Formula	Space group	System	Theory	Remark	(V − V0)/V0 [%]
Be2SnPbAs4	I-4	at 3 GPa	HSE06 hybrid DFT	-	-4.085
ordered Cs0.5Rb0.5HCl2	I422	at 1 GPa	HSE06 hybrid DFT	-	-6.854
CSi3Sn6	I-4m2	at 2 GPa	r2SCAN meta-GGA	-	-2.918
Mn2B	I4/mcm	at 2 GPa	r2SCAN meta-GGA	-	-0.567
BiLa4S7	P-4m2	at 2 GPa	r2SCAN meta-GGA	-	-2.628
As6Ga6InSb	R3m	at 6 GPa	r2SCAN meta-GGA	-	-7.402
OSc2Y2	P4/mmm	at 8 GPa	r2SCAN meta-GGA	-	-9.502
Ti3GaN2	P63/mmc	at 7.5 GPa	r2SCAN meta-GGA	-	-3.493
Ba4O3	R-3m	at 4 GPa	r2SCAN meta-GGA	-	-7.558
Mn2Cu9Sb	P4/mmm	at 4.5 GPa	DFT (PBEsol)	-	-3.018
Au2Bi2In	P63/mmc	at 6 GPa	r2SCAN meta-GGA	-	-6.580
Al2InN7Sc4	R-3m	at 1.5 GPa	r2SCAN meta-GGA	-	-0.663
Cs2NaSbO4	I-4	at 1.5 GPa	HSE06 hybrid DFT	-	-4.680
Al3Pt2	P63/mmc	at 9 GPa	r2SCAN meta-GGA	-	-5.412
Nb2PtS8Ti	P3m1	at 3 GPa	r2SCAN+D3(BJ)	-	-5.913
CoCuNi	P3m1	at 4 GPa	DFT (PBEsol)	-	-1.835
C2Ca	I4/mmm	at 2 GPa	DFT (PBEsol)	-	-3.136
ordered Mg1.5Zn0.5SnO3	P4mm	at 4.5 GPa	HSE06+D3	-	-14.20
CH6BF4N3	R3m	at 4 GPa	HSE06+D3	-	-14.27
AsCl3	R-3	at 4 GPa	HSE06+D3	-	-30.15
AlH3	R-3c	at 10 GPa	DFT (PBEsol)	-	-15.95
TaNb2MoCo8	P3m1	at 5 GPa	DFT (PBEsol)	-	-1.801
Co3Rh2	I4/mmm	at 6 GPa	DFT (PBEsol)	-	-2.302
FeGaMnW	P4222	at 10 GPa	r2SCAN meta-GGA	-	-3.589
C2Mo2N3Ti3	R3m	at 8 GPa	r2SCAN meta-GGA	-	-2.494
alpha-Cl6W	-	at 6 GPa	HSE06+D3	-	-26.15
Be5Cd3S4Se4	P3m1	at 4 GPa	HSE06 hybrid DFT	-	-5.221
YCu2AlGa	I4mm	at 5 GPa	DFT (PBEsol)	-	-4.410
C32H16O6	P21/c	at 2 GPa	r2SCAN+D3(BJ)	doubtful: two programs disagree under rVV10	-10.22
Cl5La2Na2Sb	I4/mmm	at 2 GPa	r2SCAN+D3(BJ)	-	-8.010
As4GaIn5P2	P4mm	at 4.5 GPa	r2SCAN meta-GGA	-	-5.128
Te4Ti5	I4/m	at 1 GPa	r2SCAN meta-GGA	-	-1.389